Calculated properties

compound; space group; case; method; remark; electron drift mobility in the PV cell [cm²/(V s)]; μh in the photovoltaic cell [cm²/(V s)]
In4Zn2HgSe9; C2, No. 5; light: sun, lifetime: 1, gap: G0W0, bands: semilocal; AMSET (on r²SCAN's bands); -; 277.2; 23.5
Mg9Bi2Te6; C2, No. 5; light: 520, lifetime: 1, gap: HSE06, bands: semilocal; AMSET (on r²SCAN's bands); -; 200.0; 23.6
InZn2AgSe4; I-4, No. 82; light: sun, lifetime: 1, gap: own, bands: semilocal, shift: 0.58; AMSET (on r²SCAN's bands); with an input set by hand; 694.2; 41.6
CuRbS; Cmcm, No. 63; light: 450, lifetime: 1, gap: HSE06, bands: semilocal; AMSET (on r²SCAN's bands); -; 23.0; 7.6